Formula & System & Theory & Remark & Result \\
\hline
the reaction Pt(CH2)(CH3)(CO)2* → Pt(CH3)(CO)2* + CH2* on Pt(111) & - & optB88-vdW//rev-vdW-DF2 & the same calculation in rev-vdW-DF2 missed its lab check; a bond is so stretched that an adsorbate may be little more than its pieces; a ligand is bound by another atom than usual; the barrier may be far too high, as the path may not begin at the reactant's lowest pose & activation barrier relative to the adsorbed reactant 0.63 eV \\
reaction SiH3N(CH3)2* → SiH2N(CH3)2* + H* on Si-terminated CoSi2(111) precovered with 2.7 Me-amd per nm² & 1.49 nm² cell, Me-amd: N,N'-dimethylacetamidinate & rev-vdW-DF2 & this method missed its lab check on clean surfaces' barriers; an adsorbed state may be short-lived; the layer has a lower arrangement that the search missed & activation barrier relative to the adsorbed reactant 0.68 eV \\
reaction Ti(N(CH3)2)2* → Ti(CH3NCH2)(N(CH3)2)* + H* on Si/Ti-terminated Ti5Si3(0001) & - & rev-vdW-DF2 & this method missed its lab check; the program warned about an electronic state & activation barrier relative to the adsorbed reactant 0.02 eV \\
the reaction CH2OH* → CH2* + OH* on Al-terminated Ni2Al3(10-11) & - & r²SCAN+rVV10//rev-vdW-DF2 & the same calculation in rev-vdW-DF2 missed its lab check & activation barrier relative to the adsorbed reactant 0.61 eV \\
reaction Rh(hfac)(CO)* → Rh(hfac)* + CO* on Rh(100) & hfac: hexafluoroacetylacetonate & RPBE//rev-vdW-DF2 & - & activation barrier relative to the adsorbed reactant 0.47 eV \\
reaction AlH(CH3)2* → AlH(CH3)* + CH3* on Al/Sc-terminated Al3Sc(111) precovered with 2.5 (MeCp) per nm² & 2.03 nm² cell & r²SCAN+rVV10//rev-vdW-DF2 & the same calculation in rev-vdW-DF2 missed its lab check on clean surfaces' barriers; the surface itself rearranges; the layer rearranges into a higher form than its reference, and a lower one may exist; may include a further rebuilding of the surface & activation barrier relative to the adsorbed reactant 0.57 eV \\
surface reaction SiH₂Cl₂* → SiH₂Cl* + Cl* on silicon-terminated NiSi₂(111) precovered with 5.2 CH₂CHCH₂/nm² & 1.15 nm² cell & optB88-vdW//rev-vdW-DF2 & the same calculation in rev-vdW-DF2 missed its lab check on clean surfaces' barriers; the surface itself rearranges; the layer has a lower arrangement that the search missed; the layer rearranges into a higher form than its reference, and a lower one may exist; the search may have missed a lower arrangement of the layer; the barrier may be too low, as DFT didn't follow the whole path & activation barrier relative to the adsorbed reactant 1.70 eV; reverse activation barrier from the separately adsorbed products 2.05 eV \\
(CH₃)₃CNH₂(a) → (CH₃)₃CNH(a) + H(a) on the Mo(110) surface with a preadsorbed chlorine density of 8.0 atoms/nm² & 1.12 nm² cell & rev-vdW-DF2 & this method missed its lab check on clean surfaces' barriers; the layer rearranges into a higher form than its reference, and a lower one may exist & activation barrier relative to the adsorbed reactant 1.16 eV; apparent activation energy relative to the gas-phase reactant 0.79 eV; transition-state energy relative to that on the clean surface, both referenced to the gas phase 1.46 eV \\
splitting of chemisorbed AlH(CH₃)₂Cl into adsorbed Al(CH₃)₂Cl and a hydrogen adatom on Al-terminated Al₃Ta(110) & - & r²SCAN+rVV10//rev-vdW-DF2 & the same calculation in rev-vdW-DF2 missed its lab check & activation barrier relative to the adsorbed reactant 0.25 eV \\
the reaction Ir(EtCp)(chd)* → Ir(EtCp)* + chd* on Ir(211) precovered with 7.7 CO per nm² & 1.82 nm² cell, chd: 1,3-cyclohexadiene & r²SCAN+rVV10//rev-vdW-DF2 & the same calculation in rev-vdW-DF2 missed its lab check on clean surfaces' barriers; an adsorbate's ring lies on the surface, and has nearly left its metal; the barrier may be far too high, as the path may not begin at the reactant's lowest pose; the saddle has no imaginary mode on a rigid slab & activation barrier relative to the adsorbed reactant 1.71 eV \\
reaction IrCl(CO)3* → IrCl(CO)2* + CO* on Si-terminated IrSi(011) (axes b < a < c) precovered with 3.8 N(CH3)2 per nm² & 1.57 nm² cell & optB88-vdW//rev-vdW-DF2 & the same calculation in rev-vdW-DF2 missed its lab check on clean surfaces' barriers; it may split as it lands; the saddle has no imaginary mode on a rigid slab; the top lies below the separated reactants or products & activation barrier relative to the adsorbed reactant -0.01 eV \\
surface step SiCl₂OCH(CH₃)₂* → CH₃CH(CH₃)O* + SiCl₂* on silicon/titanium-terminated C54-TiSi₂(131), cell axes a < b < c & - & RPBE//rev-vdW-DF2 & the saddle has no imaginary mode on a rigid slab; the barrier may be too low, as DFT didn't follow the whole path & activation barrier relative to the adsorbed reactant 0.48 eV \\